Simulation summary

- Nd2Ta2O7Cl2 [C2/m, no. 12]: DFT-r2SCAN r2SCAN Boltzmann-transport lattice thermal conductivity κ_l along the best-conducting direction at room temperature 10.80 W m⁻¹ K⁻¹
- MgSn2O3 [Cmcm, no. 63]: r²SCAN+rVV10 r2SCAN Boltzmann-transport lattice thermal conductivity κ_l along the best-conducting direction at room temperature 11.77 W m⁻¹ K⁻¹
- Hf3SnO8 [P1], temperature: 300, grain: 1: DFT-r2SCAN r2SCAN Boltzmann-transport lattice thermal conductivity κ_l along the best-conducting direction at room temperature 7.65 W m⁻¹ K⁻¹, directionally averaged lattice thermal conductivity κ_l at room temperature for a monoisotopic composition (Peierls–Boltzmann equation, r2SCAN) 6.91 W m⁻¹ K⁻¹, four-phonon scattering fraction for heat-carrying modes at room temperature from the Boltzmann transport equation with r2SCAN 4.5 %, phonon mean free path at 50% cumulative lattice thermal conductivity at room temperature (BTE, r2SCAN) 44.7 nm, phononic thermal conductivity κ_ph parallel to the crystallographic a axis at room temperature from the BTE at the r2SCAN level 7.40 W m⁻¹ K⁻¹, lattice contribution to the thermal conductivity along b at room temperature (Boltzmann transport, r2SCAN meta-GGA) 7.36 W m⁻¹ K⁻¹
- LuAlO3 [Pnma]: DFT-r2SCAN r2SCAN Boltzmann-transport lattice thermal conductivity κ_l along the best-conducting direction at room temperature 11.47 W m⁻¹ K⁻¹
- Li2MgSi [P-43m, no. 215]: DFT-r2SCAN r2SCAN Boltzmann-transport lattice thermal conductivity κ_l along the best-conducting direction at room temperature 3.50 W m⁻¹ K⁻¹
- La3InSe6 [Cmc21, no. 36]: r²SCAN+rVV10 r2SCAN Boltzmann-transport lattice thermal conductivity κ_l along the best-conducting direction at room temperature 2.34 W m⁻¹ K⁻¹
- LiAlSe2 [Pna21, no. 33]: DFT-r2SCAN r2SCAN Boltzmann-transport lattice thermal conductivity κ_l along the best-conducting direction at room temperature 9.81 W m⁻¹ K⁻¹
- nordenskiöldine (CaSn(BO3)2): DFT-r2SCAN r2SCAN Boltzmann-transport lattice thermal conductivity κ_l along the best-conducting direction at room temperature 12.92 W m⁻¹ K⁻¹